Calculated properties

## AlCuMo2Ru4 (R-3m, no. 166)
GGA-PBEsol results
remark: without LO-TO splitting
highest zone-center phonon frequency: 346 cm⁻¹